Computed values

diamond(100)-(2×1), with one H on each dimer atom, etch step (*C)CH3 + H(g) → *C• + CH4(g) (H• breaking the last C-C back bond; once the site has reacted with 2 H2), 1.01 nm² cell / r²SCAN+rVV10 / r(C-H) at the TS, bond formed 1.82 Å / C–C distance at the saddle point, bond broken by the reaction 1.97 Å / lower bound on the imaginary frequency of the transition state 868 cm⁻¹
hydrogen-covered In0.5Ga0.5P(001)-(2×2) surface, reaction Zn(C2H5)2(g) + H* → ZnC2H5* + C2H6(g) (exchange with a surface group; the molecule's C atom bonds to the surface group's H atom, and the rest of the molecule stays on the surface) at a surface P atom, 1 H/dimer, cell area 1.28 nm² / r²SCAN+rVV10 (remark: one random arrangement of the alloy) / TS bond length of the new C-H bond 1.54 Å / saddle-point distance R(Zn···C) of the bond broken in the reaction 2.11 Å / saddle-point distance R(P···H) of the bond broken in the reaction 1.64 Å / lower bound on the imaginary frequency of the transition state 923 cm⁻¹
otherwise H-covered AlN(0001), reaction C2H5* + H* → C2H6(g) (recombinative desorption) at two neighbouring top atoms (Al-C2H5 and Al-H), H on three top atoms in four, 1.00 nm² cell / r²SCAN+rVV10 (remark: the saddle covers only part of the step) / transition-state interatomic distance of the C–H bond made in the reaction 1.44 Å / R(Al-C) in the transition-state geometry, bond broken 2.10 Å / R(Al-H) in the transition-state geometry, bond broken 2.27 Å / lower bound on the imaginary frequency of the transition state 1272 cm⁻¹